Computed values

Compound & Symmetry & Case & Functional & Remark & Result \\
\hline
α-Al2O3 & R-3c, No. 167 & substitutional silicon impurity at the aluminum site complexed with a substitutional carbon impurity at the aluminum site, charge +1, C3 symmetry, local vibrational mode: the only one, 2-fold degenerate & r2SCAN & - & kinetic energy distribution (KED) fraction for the C atom in the defect 0.72; kinetic energy distribution (KED) fraction for the most strongly contributing of 3 O atoms located 1.40 Å from the defect C 0.07; mode kinetic energy fraction on O at 1.40 Å from the defect C atom (2nd highest value among 3 such neighbors) 0.07; kinetic energy distribution (KED) fraction for the 3rd most contributing of 3 O atoms located 1.40 Å from the defect C 0.07 \\
H solute at the Σ13(510)[001] symmetric tilt grain boundary of fcc Cu & - & interstitial, 1.02 solute atoms per nm² & LAK + Landauer transport & the same calculation in r2SCAN missed its lab check on pure metals' clean boundaries; may not be converged & impurity-induced excess boundary resistance (resistance × area) 0.026 fΩ m²; RA 0.141 fΩ m²; mean electron reflection probability 13.7 %; specific Landauer conductance (per unit area) 0.9713 ×10¹⁵ S/m² \\
C on O's site with added H near the interface of amorphous Al2O3 on amorphous InGaZnO4 & - & 1.2 Å into the amorphous InGaZnO4 from interface 1 & HSE06 & one site in one model; shallow levels aren't counted; the passivant doesn't stay bonded at the defect; includes a wider rearrangement of the stack; its depth differs with its charge & most stable defect charge state with the Fermi energy at the amorphous InGaZnO4 valence-band edge 7 e; most stable charge state when EF lies at the CBM of a-InGaZnO4 5 e \\
gas-phase dissociative electron attachment e⁻ + VEt4 → VEt3 + C2H5⁻ & - & - & B2GP-PLYP-D3(BJ)//ωB97X-D3(BJ) & not checked against measurements & thermochemical threshold at 0 K 2.51 eV \\